With r2SCAN, we obtain for an O atom (bonded to 3 In; 3.12 Å from the defect) at interstitial H (charge -1; as a hydroxyl; nearest metals Ga at 2.4 Å, Ga at 2.4 Å, In at 2.6 Å, In at 2.7 Å and In at 2.9 Å) in amorphous InGaZnO4 cooled from the melt at 3 K/ps (remark: not checked against measurements; a learned potential made the glass; metals trap two of the electrons, and in HSE06 such forms are almost never as stable as charge +1; without the cell's charged background, about 0.2 eV higher per unit of positive charge; with the core hole its sign may differ) an O 1s binding energy shift without final-state effects, relative to the O average in the defect-free film of -0.68 eV and an initial-state chemical shift of the O 1s XPS binding energy from the same atom's defect-free value of 0.04 eV.